DFT results

[LAK ΔSCF on r²SCAN geometries] low-density a-InGaZnO4 model with ρ = 4.75 g·cm⁻³, O atom (neighbours Ga at 1.85 Å (which has 4 O), Ga at 1.88 Å (4 O), In at 2.20 Å (6 O)), defect-free, quenched sample 6 (remark: not checked against measurements; a learned potential made the glass): core-level O 1s binding-energy shift (relative to its element's mean in the defect-free film) = -0.07 eV